Q: What does r2SCAN+SOC give for a neutral Nb vacancy defect (Vac(Nb)) (site 4 of 4) in TaNb7N5 in Amm2 (26-atom cell, chemical potentials of the pure elements) (remark: doubtful: it includes the strain energy of another functional's geometry)?
A: The formation energy is 2.26 eV.

Q: What does GGA-PBEsol give for a neutral W vacancy defect (Vac(W)) (10-fold site) in W2B3 in Imm2 (B-rich case, periodic cell with 25 atoms)?
A: The formation energy is 1.60 eV.

Q: What does DFT-LDA give for a neutral Cu-on-Al antisite (Cu(Al)) (next to 6 Al, 3 Co and 3 Cu) in CoCuAl4 in P3m1 (24-atom cell, chemical potentials of the pure elements) (remark: doubtful: it includes the strain energy of another functional's geometry)?
A: The formation energy is 0.67 eV.

Q: What does r2SCAN meta-GGA give for a neutral Nb vacancy defect (Vac(Nb)) (5-fold site) in ScAlNb2O8 in Cm (36-atom cell, chemical potentials of the pure elements)?
A: The formation energy is 17.80 eV.

Task: estimate the r2SCAN meta-GGA result for a neutral Rh-on-Mg antisite (Rh(Mg)) (next to 3 Ag, 4 Au, 6 Mg and 1 Rh) in Mg4RhAu2Ag in R-3m (32-atom cell, chemical potentials of the pure elements) (remark: doubtful).
Answer: formation energy 1.33 eV

Task: estimate the vdW-DF-cx result for a neutral Sr vacancy defect (Vac(Sr)) (site 2 of 2) in Sr2CaPbSe4 in P2/m (32-atom cell, chemical potentials of the pure elements) (remark: doubtful: it includes the strain energy of another functional's geometry).
Answer: formation energy 6.65 eV

Q: What does GGA-PBEsol give for a neutral Al-on-Au antisite (Al(Au)) (5-fold site) in SrAu2Al2 in P4/nmm (40-atom cell, chemical potentials of the pure elements) (remark: doubtful)?
A: The formation energy is 1.16 eV.

Task: estimate the GGA-PBEsol result for a neutral Mn-on-La antisite (Mn(La)) in La2MnRh4Ge3 in P-4m2 (30-atom cell, chemical potentials of the pure elements) (remark: not the ground state).
Answer: formation energy 3.76 eV

Q: What does r2SCAN meta-GGA give for a neutral Cu vacancy defect (Vac(Cu)) in AuCu3 in P6_3/mmc (Au-rich case, periodic cell with 24 atoms) (remark: doubtful)?
A: The formation energy is 0.69 eV.

Q: What does MACE-MPA-0 (machine-learned potential) give for a neutral Y vacancy defect (Vac(Y)) in YBiO2F2 in P-4m2 (24-atom cell, chemical potentials of the pure elements) (remark: doubtful)?
A: The formation energy is 9.94 eV.

Q: What does r2SCAN+D3(BJ) give for a neutral As-on-P antisite (As(P)) (site 2 of 4) in Ga7P4As3 in Cm (42-atom cell, chemical potentials of the pure elements) (remark: doubtful: it includes the strain energy of another functional's geometry)?
A: The formation energy is 0.11 eV.

Q: What does PET-OMat-S (machine-learned potential) give for a neutral Pt vacancy defect (Vac(Pt)) in MgPt2Ga in P4/mmm (32-atom cell, chemical potentials of the pure elements)?
A: The formation energy is 1.52 eV.

Q: What does AM05 give for a neutral Zn-on-Si antisite in IrRhZnSi in F-43m (64-atom cell, from the pure elements) (remark: doubtful: it includes the strain energy of another functional's geometry)?
A: The formation energy is -0.03 eV.

Q: What does r2SCAN+D4 give for a neutral Se vacancy defect (Vac(Se)) (site 3 of 5) in MgZn6Se5Te2 in R3m (42-atom cell, chemical potentials of the pure elements) (remark: doubtful: it includes the strain energy of another functional's geometry)?
A: The formation energy is 4.19 eV.

Task: estimate the r2SCAN meta-GGA result for a neutral Si-on-Ag antisite (Si(Ag)) (site 2 of 4) in CaAg4Al8Si in P4mm (28-atom cell, chemical potentials of the pure elements).
Answer: formation energy 0.23 eV

Q: What does HSE06 hybrid DFT give for a neutral Al vacancy defect (Vac(Al)) in InAlPAs in I2_12_12_1 (32-atom cell, chemical potentials of the pure elements) (remark: doubtful: it includes the strain energy of another functional's geometry)?
A: The formation energy is 5.47 eV.

Q: What does PET-MAD-S 1.6 (machine-learned potential) give for a neutral Se vacancy defect (Vac(Se)) (next to 1 Sb and 2 Ti) in a sheet of TiSbSe4 (36-atom cell, chemical potentials of the pure elements)?
A: The formation energy is 0.66 eV.

Q: What does GGA-PBEsol give for a neutral Y vacancy defect (Vac(Y)) (12-fold site) in Y3Ru3Ga8 in C2/m (28-atom cell, chemical potentials of the pure elements)?
A: The formation energy is 4.23 eV.

Q: What does r2SCAN meta-GGA give for a neutral Ge vacancy defect (Vac(Ge)) (site 2 of 5) in Sn5Ge5Si6 in P1 (32-atom cell, chemical potentials of the pure elements) (remark: doubtful)?
A: The formation energy is 1.04 eV.

Q: What does LDA+SOC give for a neutral Sc-on-Al antisite (Sc(Al)) in YSc2Al in P4/mmm (32-atom cell, chemical potentials of the pure elements)?
A: The formation energy is 1.68 eV.

Task: estimate the DFT-LDA result for a neutral Te vacancy (site 5 of 9) in Zn10STe9 in P1 (40-atom cell, from the pure elements) (remark: doubtful: it includes the strain energy of another functional's geometry).
Answer: formation energy 3.38 eV

Task: estimate the r2SCAN meta-GGA result for a neutral Ga vacancy (site 3 of 4) in InGa4Al2As7 in R3m (42-atom cell, from the pure elements) (remark: doubtful).
Answer: formation energy 3.81 eV

Q: What does AM05 give for a neutral Cd vacancy defect (Vac(Cd)) in cubic cadmium peroxide in Pa-3 (Cd-rich case, periodic cell with 24 atoms) (remark: doubtful: it includes the strain energy of another functional's geometry)?
A: The formation energy is 2.82 eV.

Task: estimate the GGA-PBEsol result for a neutral Rh-on-In antisite (Rh(In)) in Ti3IrRhIn3 in P-6 (24-atom cell, chemical potentials of the pure elements).
Answer: formation energy -0.26 eV